crystal & space group & case & method & vacuum work function [eV] \\
\hline
Nb$_{12}$InSn$_{3}$ intermetallic & Pmmm & (122) facet & PBEsol & 4.0 \\
VFe4 & Fmmm & (001) surface & r2SCAN & 4.8 \\
DyMnOs & Imma & (110) surface & r2SCAN & 3.5 \\
ZrTi$_{2}$ intermetallic & P6/mmm & (10-11) facet & r2SCAN & 3.8 \\
CeAu2In & Fm-3m & (211) surface & PBEsol & 3.6 \\
Ti$_{3}$Se$_{3}$S(30-31) & P6$_{3}$/m & - & r2SCAN & 4.4 \\
TiIrZn intermetallic & P6$_{3}$/mmc & (11-22) facet & r2SCAN & 4.2 \\
Ti$_{4}$TaAl$_{3}$ intermetallic & I4/mcm & (001) facet & r2SCAN & 3.9 \\